When Sc substituting for Ti in TiTaCo3Cu (space group R3m) (1 in 4) is calculated with optB88-vdW, the average DOS within approximately ±0.4 eV of the Fermi level is 1.313 states/eV per atom.
When the point defect Sn_Ge in Sc4GeN3 (space group P63/mmc) (doped with 25% tin) is calculated with DFT-HSE06, the average DOS within approximately ±0.4 eV of the Fermi level is 0.146 states/eV per atom.
When Mo substituting for Zr (14-fold site) in Zr3GeN (space group Cmcm) (1 in 18) is calculated with DFT-r2SCAN, the average DOS within approximately ±0.4 eV of the Fermi level is 0.423 states/eV per atom.
We ran DFT-HSE06 on the point defect Mn_Sc in ScAl2Si2 (space group P-3m1) (doped with 7.14% manganese) (remark: doubtful: the k-mesh, or the interpolation on it, may be too coarse) and found that its average DOS within approximately ±0.4 eV of the Fermi level is 0.284 states/eV per atom.
When the point defect Sr_La in LaIr2Zn2B (space group P4/mmm) (site fraction 1/4) is calculated with r²SCAN+D3(BJ), the average DOS within approximately ±0.4 eV of the Fermi level is 0.285 states/eV per atom.
We ran r²SCAN+D3(BJ) on MgScSe2 (space group P-3m1) and found that its average DOS within approximately ±0.4 eV of the Fermi level is 0.342 states/eV per atom.
We ran DFT-r2SCAN on the neutral point defect V_Cu in YCu3O4 (space group Pm-3n) (32 atoms/cell) (remark: doubtful: the average over energy may be far from the value at the Fermi level itself, and can even change the other way) and found that its average DOS within approximately ±0.4 eV of the Fermi level is 0.377 states/eV per atom.
We ran r²SCAN-L on S substituting for C (site 2 of 4) in Zr6NbMoC8 (space group C2/m) (1 in 24) (remark: doubtful: the cell's symmetry or starting geometry may have kept it from a lower structure) and found that its average DOS within approximately ±0.4 eV of the Fermi level is 0.256 states/eV per atom.
When the point defect Co_Ir in Ti6IrPd (space group Pm-3) (site fraction 1/4) is calculated with DFT-HSE06, the average DOS within approximately ±0.4 eV of the Fermi level is 0.966 states/eV per atom.
When the neutral point defect Vac_V in Ti3V2C5 (space group C2/m) (30 atoms/cell) is calculated with rev-vdW-DF2, the average DOS within approximately ±0.4 eV of the Fermi level is 0.329 states/eV per atom.
When Pt5AgZn4 (space group P4/mmm) is calculated with DFT-PBEsol, the average DOS within approximately ±0.4 eV of the Fermi level is 0.273 states/eV per atom.
When the neutral point defect N_i in W8Mo (space group I4/mmm) (27 atoms/cell) is calculated with DFT-PBEsol, the average DOS within approximately ±0.4 eV of the Fermi level is 0.572 states/eV per atom.
When the neutral point defect Vac_V in a sheet of TiV2Se6 (27 atoms/cell) is calculated with WC, the average DOS within approximately ±0.4 eV of the Fermi level is 0.472 states/eV per atom, the electron spin polarization in an energy window around EF is 25.83 %, the total spin moment per cell is 2.77 Bohr magnetons and the largest atomic spin magnetic moment is 0.904 Bohr magnetons.
When Se substituting for O in rutile VO2 (space group P42/mnm) (6.25% Se) is calculated with r²SCAN+rVV10, the average DOS within approximately ±0.4 eV of the Fermi level is 0.209 states/eV per atom, the electron spin polarization in an energy window around EF is 98.81 %, the total spin moment per cell is 8 Bohr magnetons and the largest atomic spin magnetic moment is 1.121 Bohr magnetons.
We ran DFT-r2SCAN on the point defect P_Se (next to 2 Ca and 4 La) in CaLa3Se4 (space group Cmmm) (site fraction 1/16) and found that its average DOS within approximately ±0.4 eV of the Fermi level is 0.489 states/eV per atom.
We ran DFT-PBEsol on the point defect Al_Fe (next to 5 Co and 3 Fe) in Fe5Co3 (space group R-3m) (site fraction 1/20) and found that its average DOS within approximately ±0.4 eV of the Fermi level is 0.660 states/eV per atom, its electron spin polarization in an energy window around EF is -28.64 %, its total spin moment per cell is 68.42 Bohr magnetons and its largest atomic spin magnetic moment is 2.736 Bohr magnetons.